Relaxed structures from a DFT study of B on Ga's site at the Ga core of the 90° Shockley partial in GaAs (F-43m)

They can include metastable forms and reference structures, such as a clean host or a free molecule. Learned potentials proposed many of the starting structures, and made any amorphous part.

The defect in the dipole's cell (As288BGa287, charge -2), relaxed in r2SCAN:
576
Lattice="19.6274 -19.6999 0.0151 21.968 19.6999 -0.0305 0 0 16.0337" pbc="T T T"
As 22.623 -13.536 0.008
Ga 17.996 -12.712 0.011
As 10.975 -10.262 0.018
As 17.965 -10.252 0.012
As 24.878 -10.232 0.005
Ga 20.285 -9.436 0.011
As 20.316 -6.98 0.018
As 27.202 -6.986 0.008
Ga 22.632 -6.154 0.014
Ga 29.505 -6.187 0.02
Ga 8.613 -6.091 0.016
Ga 15.699 -6.141 0.006
As 15.822 -3.685 0.006
As 22.74 -3.702 0.022
As 29.544 -3.745 0.012
As 8.526 -3.624 0.012
Ga 3.822 -2.861 0.007
Ga 18.183 -2.874 0.013
Ga 25.054 -2.864 0.009
As 18.514 -0.429 0.017
As 25.305 -0.421 0.037
Ga 1.144 0.417 0.009
Ga 7.936 0.416 0.023
Ga 20.837 0.415 0.004
As 28.124 2.816 0.012
As 35.442 2.821 -0.01
As 21.135 2.864 0.009
As 14.347 2.983 -0.009
Ga 16.631 3.741 0.001
Ga 23.474 3.696 0.009
As 30.588 6.072 0.014
As 16.705 6.174 0.005
As 23.584 6.157 0.005
Ga 32.921 6.94 -0.011
Ga 19.001 6.984 0
Ga 25.916 6.977 0.008
As 19.023 9.431 -0.002
As 25.952 9.443 -0.002
Ga 14.427 10.199 0.016
Ga 21.321 10.261 -0.009
Ga 28.28 10.268 0.004
As 14.406 12.635 0.046
As 21.286 12.717 -0.018
As 28.261 12.739 -0.011
Ga 16.688 13.465 -0.021
Ga 23.588 13.545 -0.018
As 3.496 -0.406 0.056
Ga 30.538 3.563 0.053
Ga 31.848 -3.013 0.156
Ga 13.909 0.598 0.279
As 32.358 -0.621 0.584
Ga 11.629 0.607 1.201
As 34.674 -0.602 1.714
As 12.218 -3.529 1.82
Ga 12.169 -6.021 1.932
As 28.687 -0.454 1.949
As 10.959 2.916 1.865
Ga 8.712 6.988 1.925
As 16.985 -16.816 2.002
Ga 19.287 -15.985 2.01
As 19.17 -13.532 2.012
As 26.045 -13.503 1.989
Ga 14.46 -12.748 2.013
Ga 21.474 -12.712 2.011
As 14.459 -10.262 2.01
As 21.438 -10.258 2.013
As 28.312 -10.275 1.98
Ga 30.618 -9.509 1.998
Ga 9.814 -9.388 2.023
Ga 16.794 -9.435 2.019
Ga 23.74 -9.428 2.013
As 30.608 -7.085 2.004
As 16.831 -6.966 2.029
As 23.767 -6.978 2.016
As 9.829 -6.891 2.015
Ga 19.168 -6.156 2.024
Ga 26.074 -6.164 2.008
As 5.039 -3.663 2.019
As 19.287 -3.697 2.037
As 26.158 -3.713 2.01
Ga 35.1 -3.01 1.975
Ga 21.623 -2.864 2.027
Ga 28.465 -2.912 2.013
Ga 14.666 -2.813 1.988
As 21.877 -0.412 2.049
Ga 24.208 0.429 2.022
Ga 39.313 0.431 1.964
As 4.236 2.869 1.997
As 17.705 2.86 2.01
As 24.611 2.871 2.021
Ga 34.137 3.558 1.989
Ga 20.012 3.69 2.016
Ga 26.994 3.675 2.015
Ga 6.484 3.76 1.966
Ga 13.2 3.809 1.965
As 20.125 6.147 2.006
As 27.076 6.147 2.016
As 34.091 6.066 1.987
As 13.264 6.229 1.997
Ga 29.432 6.932 2.024
Ga 15.57 6.975 2.009
Ga 22.436 6.982 2.007
As 15.582 9.409 2.015
As 22.474 9.442 1.999
As 29.462 9.428 2.007
Ga 17.872 10.236 2.002
Ga 24.789 10.273 2
As 17.838 12.682 1.993
As 24.768 12.736 1.99
Ga 20.122 13.52 1.987
Ga 27.087 13.575 1.995
As 20.021 15.973 1.971
Ga 22.298 16.815 1.973
As 21.999 19.275 1.975
Ga 32.893 -6.297 2.089
Ga 7.36 -2.784 2.062
As 15.198 -0.408 2.087
Ga 4.691 0.425 2.051
Ga 17.486 0.404 2.051
As 31.686 2.749 2.102
As 32.854 -3.869 2.179
As 7.09 -0.328 2.188
Ga 30.965 0.367 2.335
As 11.708 -0.351 3.58
Ga 35.723 0.403 3.821
Ga 11.184 -2.74 3.903
As 38.117 -0.427 3.901
Ga 9.853 3.797 3.903
As 9.846 6.228 3.933
As 20.441 -16.825 4.014
Ga 22.73 -15.995 4.02
As 15.672 -13.54 4.013
As 22.62 -13.544 4.014
Ga 17.996 -12.718 4.015
Ga 24.91 -12.718 4.01
As 10.976 -10.26 4.023
As 17.968 -10.258 4.018
As 24.867 -10.274 4.012
Ga 27.166 -9.482 3.992
Ga 13.295 -9.377 4.002
Ga 20.288 -9.439 4.018
As 20.324 -6.983 4.023
As 27.16 -7.049 4.007
As 13.311 -6.883 3.979
Ga 29.47 -6.33 4.008
Ga 22.64 -6.153 4.02
Ga 15.67 -6.106 4.031
Ga 8.672 -6 4.026
As 29.452 -3.919 3.998
As 36.243 -3.762 3.995
As 22.753 -3.699 4.025
As 15.759 -3.641 4.045
As 8.7 -3.495 4.031
Ga 3.8 -2.876 4.014
Ga 18.141 -2.853 4.039
Ga 25.072 -2.874 4.016
As 3.477 -0.419 4.006
As 25.318 -0.42 4.018
Ga 1.155 0.421 3.989
Ga 27.636 0.385 3.95
As 28.134 2.822 4.039
As 35.416 2.849 3.973
As 14.27 2.864 3.958
As 21.133 2.868 4.027
As 7.57 2.996 3.99
Ga 16.57 3.672 4.007
Ga 23.471 3.704 4.021
Ga 37.749 3.697 3.968
As 16.679 6.126 4.009
As 23.588 6.167 4.015
Ga 32.932 6.94 3.999
Ga 12.137 7.013 4.001
Ga 18.979 6.954 4.009
Ga 25.921 6.993 4.013
As 12.131 9.439 4.007
As 19.014 9.407 4.002
As 25.966 9.463 4.005
Ga 14.442 10.191 4.025
Ga 21.312 10.247 4.003
Ga 28.3 10.3 4.003
As 14.429 12.617 4.049
As 21.28 12.703 3.992
As 28.307 12.786 3.995
Ga 16.692 13.488 3.999
Ga 23.58 13.533 3.992
As 23.471 15.988 3.98
Ga 18.861 16.819 3.962
As 18.465 -0.408 4.12
Ga 14.007 0.392 4.052
Ga 20.806 0.419 4.079
Ga 30.562 3.593 4.105
As 30.589 6.089 4.057
Ga 31.669 -3.049 4.184
Ga 8.073 0.611 4.308
As 31.144 -0.644 4.67
Ga 10.312 0.608 5.333
As 28.882 -0.616 5.799
As 34.816 -0.473 5.871
Ga 39.273 0.418 5.923
As 10.938 2.931 5.89
As 16.962 -16.825 6.008
Ga 19.273 -15.999 6.018
As 19.163 -13.541 6.022
As 26.045 -13.503 6.027
Ga 14.499 -12.694 6.017
Ga 21.472 -12.723 6.023
As 21.435 -10.267 6.023
As 28.311 -10.256 6.001
As 14.475 -10.219 6.009
Ga 30.614 -9.478 6.028
Ga 9.813 -9.39 6.027
Ga 16.811 -9.419 6.02
Ga 23.739 -9.441 6.019
As 30.607 -7.051 6.036
As 16.847 -6.959 6.021
As 23.762 -6.992 6.025
As 9.824 -6.897 6.03
Ga 26.071 -6.199 6.02
Ga 19.184 -6.149 6.027
Ga 12.166 -6.04 6.009
As 26.137 -3.752 6.026
As 5.006 -3.7 6.013
As 19.307 -3.694 6.029
As 12.213 -3.555 6.005
Ga 28.444 -3.02 5.995
Ga 21.649 -2.864 6.034
Ga 35.085 -2.938 5.98
Ga 7.312 -2.815 6.017
Ga 24.292 0.43 6.046
As 4.234 2.875 6.011
As 17.674 2.858 6.027
As 24.612 2.879 6.03
Ga 13.227 3.715 5.974
Ga 19.997 3.682 6.026
Ga 26.977 3.689 6.021
Ga 34.229 3.678 6.016
Ga 6.496 3.758 6.02
As 20.116 6.142 6.019
As 34.151 6.149 6.001
As 13.255 6.163 5.994
As 27.073 6.156 6.021
Ga 15.557 6.949 6.013
Ga 8.708 7.009 5.955
Ga 22.43 6.973 6.017
Ga 29.418 6.971 6.035
As 15.582 9.386 6.021
As 22.468 9.433 6.01
As 29.453 9.451 6.015
Ga 17.872 10.22 6.004
Ga 24.784 10.258 6.009
As 17.846 12.667 5.991
As 24.754 12.717 5.998
Ga 20.124 13.53 5.992
Ga 27.069 13.546 5.994
As 20.022 15.988 5.971
Ga 22.302 16.829 5.981
As 22.01 19.29 5.966
Ga 32.907 -6.294 6.061
As 32.876 -3.866 6.109
Ga 14.619 -2.774 6.07
As 6.757 -0.407 6.109
As 21.961 -0.416 6.055
Ga 4.482 0.412 6.058
Ga 17.26 0.417 6.109
As 31.905 2.81 6.108
As 14.854 -0.322 6.233
Ga 32.559 0.41 6.336
As 10.214 -0.363 7.661
Ga 10.813 -2.75 7.918
Ga 35.923 0.37 7.874
Ga 9.857 3.784 7.899
As 20.437 -16.825 8.026
Ga 22.729 -15.998 8.029
As 15.677 -13.53 8.021
As 22.628 -13.54 8.028
Ga 17.998 -12.71 8.027
Ga 24.913 -12.683 8.027
As 10.979 -10.246 8.034
As 17.97 -10.248 8.027
As 24.884 -10.239 8.025
Ga 13.306 -9.392 8.022
Ga 20.291 -9.431 8.028
Ga 27.188 -9.434 8.012
As 20.329 -6.973 8.032
As 27.209 -6.988 8.027
As 13.339 -6.91 8.008
Ga 29.516 -6.195 8.042
Ga 8.596 -6.104 8.036
Ga 15.695 -6.129 8.028
Ga 22.649 -6.146 8.032
As 36.245 -3.794 7.966
As 15.815 -3.673 8.027
As 22.775 -3.689 8.037
As 29.566 -3.744 8.04
As 8.508 -3.647 8.041
Ga 3.822 -2.858 8.031
Ga 18.179 -2.865 8.039
Ga 25.106 -2.864 8.04
As 25.511 -0.421 7.978
As 38.236 -0.436 7.954
Ga 1.141 0.417 8.046
Ga 20.833 0.414 8.044
Ga 27.92 0.4 7.988
As 35.442 2.817 8.002
As 7.627 2.867 7.994
As 21.132 2.865 8.032
As 28.189 2.852 7.998
As 14.333 2.984 8.019
Ga 16.62 3.739 8.031
Ga 23.473 3.697 8.036
Ga 37.748 3.705 7.994
As 30.601 6.109 8.028
As 9.836 6.214 7.956
As 16.702 6.176 8.026
As 23.58 6.156 8.026
Ga 12.135 6.989 7.994
Ga 18.997 6.987 8.021
Ga 25.914 6.969 8.03
Ga 32.938 6.959 8.008
As 12.132 9.418 8.008
As 19.022 9.435 8.016
As 25.948 9.435 8.018
Ga 14.439 10.186 8.022
Ga 21.32 10.264 8.011
Ga 28.274 10.261 8.024
As 14.42 12.613 8.041
As 21.285 12.72 8.001
As 28.25 12.729 8.008
Ga 16.693 13.465 7.988
Ga 23.588 13.548 8.002
As 23.485 16.004 7.989
Ga 18.862 16.8 7.976
As 3.494 -0.405 8.118
As 18.49 -0.419 8.052
Ga 7.916 0.38 8.099
Ga 30.594 3.62 8.069
Ga 31.884 -3.028 8.166
Ga 13.817 0.612 8.36
As 32.451 -0.637 8.569
Ga 11.573 0.64 9.44
As 34.714 -0.626 9.747
As 12.211 -3.495 9.91
As 10.948 2.982 9.9
As 16.979 -16.818 10.02
Ga 19.282 -15.985 10.028
As 19.17 -13.531 10.028
As 26.053 -13.52 10.017
Ga 14.468 -12.739 10.028
Ga 21.476 -12.709 10.027
As 14.467 -10.253 10.024
As 21.444 -10.254 10.028
As 28.308 -10.261 10.014
Ga 30.612 -9.493 10.027
Ga 9.818 -9.384 10.044
Ga 16.802 -9.428 10.033
Ga 23.748 -9.42 10.03
As 30.602 -7.068 10.042
As 16.842 -6.96 10.041
As 23.783 -6.969 10.033
As 9.829 -6.888 10.034
Ga 19.182 -6.149 10.038
Ga 26.092 -6.149 10.032
Ga 12.164 -5.999 9.985
As 5.042 -3.655 10.041
As 19.312 -3.69 10.046
As 26.206 -3.696 10.043
Ga 35.128 -3.036 9.986
Ga 21.656 -2.857 10.041
Ga 14.667 -2.807 10.016
As 21.985 -0.41 10.032
Ga 24.367 0.411 10.016
Ga 39.282 0.427 9.98
As 4.247 2.866 10.019
As 17.701 2.86 10.033
As 24.645 2.866 10.026
Ga 34.15 3.575 10.006
Ga 6.505 3.734 9.981
Ga 20.009 3.692 10.036
Ga 27.028 3.651 10.047
Ga 13.202 3.834 9.989
As 20.122 6.149 10.026
As 27.092 6.13 10.025
As 34.105 6.08 10.003
As 13.267 6.249 10.021
Ga 8.706 7.006 9.969
Ga 15.574 6.986 10.028
Ga 22.434 6.982 10.028
As 15.582 9.418 10.036
As 22.473 9.444 10.018
As 29.465 9.432 10.025
Ga 17.87 10.242 10.019
Ga 24.789 10.274 10.019
As 17.834 12.688 10.01
As 24.768 12.737 10.009
Ga 20.118 13.525 10.004
Ga 27.088 13.58 10.015
As 20.012 15.977 9.987
Ga 22.29 16.817 9.99
As 21.973 19.274 9.995
Ga 32.909 -6.343 10.08
As 32.906 -3.939 10.148
Ga 28.527 -2.894 10.068
Ga 7.358 -2.75 10.086
As 15.142 -0.4 10.142
As 28.858 -0.442 10.05
Ga 4.731 0.425 10.111
Ga 17.447 0.404 10.088
As 31.722 2.797 10.105
Ga 29.441 6.938 10.05
As 7.152 -0.293 10.312
Ga 31.191 0.392 10.344
As 38.101 -0.43 11.928
As 11.55 -0.211 11.896
Ga 35.705 0.394 11.871
Ga 9.85 3.805 11.934
As 20.442 -16.821 12.03
Ga 22.733 -15.988 12.032
As 15.672 -13.545 12.027
As 22.621 -13.537 12.031
Ga 17.994 -12.719 12.031
Ga 24.912 -12.709 12.025
As 10.98 -10.26 12.041
As 17.971 -10.258 12.032
As 24.874 -10.262 12.03
Ga 27.17 -9.452 12.021
Ga 13.3 -9.384 12.019
Ga 20.292 -9.437 12.033
As 20.334 -6.98 12.036
As 27.175 -7.017 12.037
As 13.323 -6.891 12
Ga 29.473 -6.243 12.042
Ga 15.682 -6.111 12.045
Ga 22.651 -6.144 12.037
Ga 8.673 -6.006 12.046
As 36.242 -3.77 12.026
As 22.779 -3.692 12.039
Ga 3.792 -2.874 12.029
Ga 18.16 -2.856 12.045
Ga 11.13 -2.667 11.973
As 3.461 -0.419 12.024
As 25.427 -0.417 12.046
Ga 1.14 0.424 12.005
As 35.407 2.845 11.997
As 14.27 2.867 11.973
As 21.15 2.866 12.032
As 7.59 2.971 12.02
Ga 16.57 3.679 12.028
Ga 23.491 3.692 12.032
Ga 37.739 3.69 11.988
As 16.674 6.131 12.031
As 9.852 6.231 11.972
As 23.596 6.158 12.024
Ga 32.936 6.941 12.018
Ga 12.139 7.018 12.03
Ga 18.976 6.957 12.029
Ga 25.93 6.982 12.025
As 12.13 9.443 12.031
As 19.009 9.41 12.021
As 25.97 9.456 12.017
Ga 21.308 10.249 12.021
Ga 28.302 10.298 12.022
As 21.274 12.705 12.01
As 28.308 12.784 12.013
Ga 16.686 13.483 12.02
Ga 23.576 13.534 12.009
As 23.464 15.989 11.997
Ga 18.855 16.817 11.984
As 29.522 -3.829 12.07
As 15.779 -3.648 12.053
As 8.686 -3.503 12.054
Ga 31.805 -3.021 12.124
Ga 25.104 -2.859 12.052
As 18.507 -0.413 12.107
Ga 27.8 0.342 12.141
Ga 13.95 0.409 12.119
Ga 20.855 0.414 12.053
As 28.161 2.813 12.071
Ga 30.571 3.588 12.128
As 30.599 6.087 12.076
Ga 14.44 10.195 12.051
As 14.422 12.618 12.076
As 31.443 -0.685 12.444
Ga 8.336 0.661 12.503
B 10.348 0.683 13.402
As 10.874 2.716 13.849
Ga 39.263 0.415 13.945
As 16.957 -16.826 14.027
Ga 19.268 -15.998 14.032
As 19.16 -13.54 14.038
As 26.044 -13.493 14.041
Ga 14.495 -12.709 14.031
Ga 21.468 -12.717 14.038
As 21.435 -10.261 14.04
As 28.312 -10.251 14.023
As 14.478 -10.236 14.021
Ga 30.612 -9.464 14.046
Ga 9.816 -9.394 14.046
Ga 16.811 -9.428 14.035
Ga 23.739 -9.427 14.033
As 16.852 -6.968 14.034
As 23.769 -6.978 14.044
As 9.83 -6.9 14.046
Ga 19.186 -6.155 14.038
Ga 26.076 -6.156 14.042
Ga 12.175 -6.052 14.023
As 5.004 -3.697 14.027
As 19.311 -3.701 14.038
As 12.238 -3.565 13.996
Ga 21.649 -2.868 14.039
Ga 35.089 -2.936 14.019
Ga 7.308 -2.812 14.031
Ga 28.464 -2.825 14.039
As 34.854 -0.475 13.95
As 21.96 -0.421 14.045
Ga 4.508 0.43 14.04
Ga 24.286 0.419 14.034
As 4.238 2.888 14.022
As 17.689 2.858 14.034
As 24.621 2.871 14.042
Ga 13.17 3.628 13.987
Ga 20.011 3.68 14.032
Ga 26.991 3.689 14.049
Ga 34.205 3.662 14.039
Ga 6.5 3.77 14.026
As 13.225 6.1 14.01
As 20.122 6.141 14.03
As 34.145 6.136 14.02
As 27.075 6.157 14.037
Ga 15.529 6.923 14.035
Ga 8.709 7.013 13.983
Ga 22.437 6.97 14.028
As 15.564 9.372 14.049
As 22.471 9.431 14.022
As 29.458 9.446 14.033
Ga 17.858 10.209 14.025
Ga 24.787 10.257 14.021
As 17.835 12.658 14.015
As 24.756 12.717 14.011
Ga 20.114 13.525 14.011
Ga 27.072 13.549 14.01
As 20.013 15.984 13.995
Ga 22.294 16.826 14
As 21.997 19.287 13.981
As 30.605 -7.038 14.053
Ga 32.903 -6.272 14.091
As 32.876 -3.85 14.137
As 26.18 -3.714 14.059
Ga 14.645 -2.783 14.077
As 28.986 -0.462 14.101
As 6.792 -0.4 14.089
Ga 17.315 0.413 14.1
As 31.888 2.777 14.132
Ga 29.421 6.962 14.055
As 14.925 -0.335 14.223
Ga 32.558 0.37 14.282
As 10.216 -0.269 15.381
Ga 10.82 -2.693 15.838
Ga 27.648 0.358 15.923
Ga 35.954 0.386 15.915
Ga 9.866 3.703 15.888
As 20.436 -16.825 16.038
Ga 22.724 -15.994 16.04
As 15.675 -13.531 16.041
Ga 24.903 -12.673 16.035
Ga 13.305 -9.417 16.031
Ga 27.183 -9.428 16.026
As 13.349 -6.94 16.009
As 36.238 -3.796 16.005
As 38.252 -0.439 15.991
As 7.602 2.884 16.014
Ga 37.746 3.708 16.014
As 9.845 6.155 15.952
Ga 12.13 6.968 16.003
As 12.13 9.401 16.015
As 23.486 16.001 16.004
Ga 18.857 16.796 16.005
